According to PBE+D3, CdCl2-type CdBr2 (space group R-3m) has a volume of 29.5 Å³ per atom.